Calculated properties

RPBE//r2SCAN+rVV10 run on GaN(0001), with three Cl for every four top Ga atoms, reaction Ga* + Cl* + HCOOH(g) → Ga(HCOO)* + HCl(g) at a top Ga atom (originally bonded to 3 N and 2 Cl), 1.05 nm² cell (remark: not checked against measurements; the polar slab has an unscreened field) finished: reaction energy of the ligand's uptake = -0.08 eV
ωB97M-V//r2SCAN+rVV10 run on chlorinated (1̄11)-oriented slab of monoclinic HfO₂ with 9.2 × 10¹⁴ chlorine atoms per cm², reaction Hf(CH3COO)* + Cl* + CH3COOH(g) → Hf(CH3COO)2* + HCl(g) at a top Hf atom (originally bonded to 4 O and 3 Cl), in-plane supercell area: 1.31 nm2 (remark: not checked against measurements; includes the strain of a crowded layer; may include a rearrangement of the surface) finished: reaction energy of the ligand's uptake = -0.78 eV
RPBE//r2SCAN+rVV10 run on amorphous GaF3, reaction Ga(Me2amd)* + F* + H(Me2amd)(g) → Ga(Me2amd)2* + HF(g) (Me2amd = N,N'-dimethylacetamidinate) at a top Ga atom (originally bonded to 5 F), 1.39 nm² cell (remark: not checked against measurements; one site of one small amorphous model) finished: reaction energy of the ligand's uptake = 1.24 eV
rev-vdW-DF2//r2SCAN+rVV10 run on fluorinated (1̄11)-oriented slab of monoclinic HfO₂ with 18.3 × 10¹⁴ fluorine atoms per cm², reaction Hf(acnac)* + F* + Hacnac(g) → Hf(acnac)2* + HF(g) (acnac = 4-iminopent-2-en-2-olate) at a top Hf atom (originally bonded to 6 F; already out on the surface, 6.3 Å from its lattice site), on a reconstructed surface, cell area 1.31 nm² (remark: not checked against measurements; the surface has many rebuilt forms, and lower ones may exist; the surface is metastable, as it has a lower form) finished: reaction energy of the ligand's uptake = -0.70 eV
ωB97M-V//r2SCAN+rVV10 run on LaCl₃ (101̄0), reaction La* + dmpe(g) → La(dmpe)* (dmpe = 1,2-bis(dimethylphosphino)ethane) at a top La atom (originally bonded to 8 Cl), in-plane supercell area: 1.96 nm2 (remark: not checked against measurements) finished: reaction energy of the ligand's uptake = -2.28 eV
rev-vdW-DF2//r2SCAN+rVV10 run on clean NiO(100) surface, reaction NiCl2* + PMe3(g) → NiCl2(PMe3)* at a top Ni atom (originally bonded to 5 O), in-plane supercell area: 1.38 nm2 (remark: not checked against measurements) finished: reaction energy of the ligand's uptake = -1.66 eV
RPBE//r2SCAN+rVV10 run on non-crystalline AlF₃, reaction Al(NH3)* + NH3(g) → Al(NH3)2* at a top Al atom (originally bonded to 5 F), in-plane supercell area: 1.39 nm2 (remark: not checked against measurements; a state may be metastable; one site of one small amorphous model) finished: reaction energy of the ligand's uptake = -0.48 eV
rev-vdW-DF2//r2SCAN+rVV10 run on fivefold site on the (011̄2) surface of CrF₃, reaction CrCl* + F* + SiCl4(g) → CrCl2* + SiFCl3(g) at a top Cr atom (originally bonded to 5 F), in-plane supercell area: 1.27 nm2 (remark: not checked against measurements; a state may be metastable; its electronic state is in doubt) finished: reaction energy of the ligand's uptake = -0.35 eV